First-principles data

formula; system; theory; mean 2D Young's modulus [N/m]
CdF2; freestanding sheet; PBEsol; 39.61
SnS2; sheet; MACE-MPA-0 (machine-learned potential); 64.17